First-principles data

1. FeCoSi in P-62m: DFT-PBEsol bulk modulus 211 GPa